Computed values

Within r²SCAN-D4/SMD//B3LYP-D4 with no outer waters, the aqueous conversion of [Ga(C3H2O4)(OH)(H2O)3] (octahedral, singlet, ligand bound by 2 carboxyl O) to [Ga(C3H2O4)(OH)(H2O)2] (trigonal bipyramidal, singlet, ligand bound by 2 carboxyl O) (balanced by liquid water; ligand, in any protonation state: malonate) (remark: not checked against measurements) is found to have a standard Gibbs energy change at 25 °C of 7.4 kJ/mol. Within PW6B95-D3(BJ)//ωB97X-D3(BJ), the gas-phase reaction RuO4 + SiF(OSiH3)3 → RuO3(OSi(OSiH3)3)F (second reactant: a molecular model of a fluoride; surface modeled: silica) (remark: not checked against measurements; a species has a lower, rearranged form) is found to have a reaction enthalpy at 298 K of 141.5 kJ/mol. An N atom (in a molecule with no bond to the surface; bonded to 2 C and Ta; accepting an H bond from O) of intact adsorbed Ta(NMe2)5 on amorphous SiO2 with 4.1 OH per nm² (coverage 0.69 per nm²) was studied in r²SCAN ΔSCF on r²SCAN+rVV10 geometries (remark: its lab check passed, but had no case like this; one small patch, and a learned potential made the glass; the surface is metastable, as it has a lower form; at best metastable, as a reacted form is lower), where its core-level N 1s binding energy (from the vacuum level of the adsorbate-free surface, calibrated to one measured line) equals 403.70 eV. An O atom (bonded to 2 Ga and 1 Zn; to 2 Ga and 2 Zn without the defect; 3.65 Å from the defect) at an O vacancy holding two H (charge +2; as one H on metal and a hydroxyl; the missing O was bonded to 3 Ga; nearest metals Ga at 1.6 Å, Ga at 2.1 Å, Ga at 2.7 Å, Ga at 2.9 Å and In at 3.4 Å) in amorphous InGaZnO4 (cooled at 3 K/ps) was studied in LAK on r²SCAN geometries (remark: such values missed their lab check; a learned potential made the glass; includes a lasting rearrangement of the glass), where its quadrupole coupling C_Q of ¹⁷O equals 5.60 MHz.